Simulation summary

VMoS₃Se in #25, neutral Se-on-S antisite defect (site 3 of 3), 24-atom cell, chemical potentials of the pure elements by r²SCAN+D3(BJ) => formation energy 0.5 eV